Simulation summary

Task: estimate the DFT-PBEsol result for ZnSiO3 (zinc metasilicate) (C2/m) (-2.25% uniaxial strain along [010], other dimensions held).
Answer: mean distance to the nearest neighbour 1.761 Å, shortest distance from Zn to its first shell of neighbours 1.889 Å and longest distance from Zn to its first shell of neighbours 1.990 Å

Q: What does PET-OMat-S (machine-learned potential) give for Zr5SnN6 (C2/m)?
A: The bulk modulus is 189 GPa.